Computed values

| Compound | Space group | System | Functional | Remark | Result |
|---|---|---|---|---|---|
| Mg$_{2}$SnN (magnesium tin nitride) | #194 | (0001)-oriented surface | DFT (r2SCAN) | - | surface energy σ 0.77 J m⁻² |
| antiperovskite MgNi$_{3}$C | - | - | DFT (PBEsol) | - | V/N 10.7 Å^3/atom |
| Mn$_{5}$Al$_{6}$ intermetallic | #71 | - | DFT (r2SCAN) | - | calculated energy gap 0.00 eV |
| breithauptite (nickel antimonide) | #194 | (21-30)-oriented surface, without spin polarization | DFT (r2SCAN) | - | E$_{vac}$ − E$_{F}$ 4.53 eV |
| In$_{32}$IrS$_{31}$ (indium iridium sulfide) | #8 | - | DFT (r2SCAN) | - | ρ$_{calc}$ 5.23 g/cc; signed distance to the hull of all other phases (positive above) 46 meV atom⁻¹; cohesive energy 3.39 eV/atom; DOS at the Fermi level 0.00 per eV per atom |
| Nd$_{2}$Zn$_{15}$Ge$_{2}$ (neodymium zinc germanide) | #166 | - | DFT (PBEsol) | - | formation enthalpy -0.23 eV/atom |
| Pd3Te2 | Cmcm | (130) surface | DFT (r2SCAN) | - | surface energy σ 0.53 J m⁻² |
| SrPdCd4 | Cmcm | (112) surface | DFT (r2SCAN) | - | E$_{vac}$ − E$_{F}$ 3.49 eV |
| BiGa3Te2 | I4/mmm | (001) surface | RPBE | - | surface energy σ 0.13 J m⁻² |
| Nd$_{3}$Rh$_{7}$Sb$_{4}$ (neodymium rhodium antimonide) | #12 | - | DFT (r2SCAN) | 4f levels left out | calculated energy gap 0.00 eV |
| Sc$_{2}$Zr$_{3}$N$_{4}$ (scandium zirconium nitride) | #12 | - | DFT (r2SCAN) | - | G 133 GPa; Young's modulus E 325 GPa |
| Ba$_{2}$Zn$_{2}$B$_{6}$O$_{13}$ | #2 | - | hybrid DFT (HSE06) | - | calculated energy gap 6.19 eV |